Computed values

## Bi3InSe6 (R3m, rhombohedral)
r²SCAN+rVV10 results
mass that the first step gives off as Se: 3.2 %

## BaHfSe3 (Cmcm)
r²SCAN+rVV10 results
mass that the first step gives off as Se: 10.7 %

## CsInSe2 (I-4m2, tetragonal)
r²SCAN+rVV10 results
mass that the first step gives off as Se: 19.5 %

## BaLa2ThSe6 (Pmc21, orthorhombic)
r²SCAN+rVV10 results
mass that the first step gives off as Se: 7.0 %

## K3Sr2Bi3Se8 (R-3m)
r²SCAN+rVV10 results
mass that the first step gives off as Se: 15.3 %